NaBa4F10 in C2/m, No. 12 / r2SCAN meta-GGA / ⟨q_Bader⟩(Na) 0.91 e / ⟨q_Bader⟩(Ba) 1.72 e / ⟨q_Bader⟩(F) -0.78 e
CoTeS in P3m1 / r2SCAN+rVV10 / elastic stiffness C11 141 GPa / elastic stiffness C12 57.6 GPa / elastic stiffness C13 41.2 GPa / elastic stiffness C33 46.9 GPa / elastic stiffness C44 15.9 GPa / elastic stiffness C14 -10.1 GPa
Cs2NaInH6 in Fm-3m, No. 225 / r2SCAN meta-GGA / theoretical minimum vertical gap between the valence and conduction bands 2.17 eV
Fe2RhPt in Cmmm, No. 65 / r2SCAN meta-GGA / theoretical bandgap energy 0.00 eV
Mn3Sb(PO4)6 in R3, No. 146 / r2SCAN+U / DOS at the Fermi level 0.34 per eV per atom
AgBi3O2(PO4)2 in P1 / r2SCAN+SOC / spin splitting ΔE_VB 8 meV / k-linear spin-splitting coefficient of the valence band 0.11 eV Å / energy separation of the spin-split conduction bands 220 meV
Ac2TcO5 in I4/m, No. 87 / HSE06 hybrid DFT / theoretical bandgap energy 1.92 eV
Na2AgRhBr6 in R3, No. 146 / HSE06 hybrid DFT / theoretical minimum vertical gap between the valence and conduction bands 2.44 eV / bandgap calculated with spin–orbit coupling (SOC) 2.29 eV